DFT results

compound, symmetry, functional, result
SrMgIrZn2, P4/mmm, DFT (r2SCAN), interband ε_2 at 0.5 eV 1.7; interband ε_2 at 0.75 eV 1.3; interband ε_2 at 1 eV 2.4; interband ε_2 at 1.25 eV 5.7; interband ε_2 at 1.5 eV 4.0; interband ε_2 at 2 eV 6.3
rhombohedral PbSn₂I₆, #166, r2SCAN+rVV10, I 5p electron count per atom (filled states) 5.2; centroid of the occupied I 5p PDOS (E_VBM = 0) -2.06 eV
triclinic C₁₂H₁₃N₃O₅, #2, r2SCAN+rVV10, electron effective mass at 3° from [111] 3.9 m0; m_e* (21° from a*) 5.5 m0; electron effective mass at 19° from [011̄] 18 m0
tetragonal La₂Pt₃ZnGa₄, #115, DFT (r2SCAN), mean Bader basin volume V_Bader of La 21.5 Å³; mean Bader basin volume V_Bader of Pt 25.3 Å³; mean Bader basin volume V_Bader of Zn 16.2 Å³; mean Bader basin volume V_Bader of Ga 15.2 Å³